Computed values

Ca2SiGeO6 in Fm-3m
functional: AM05
remark: doubtful: the cell and its end members may not have kept one structure
CaSiO3–CaGeO3 mixing energy (Pm-3m endmembers as reference): 1.687 meV/atom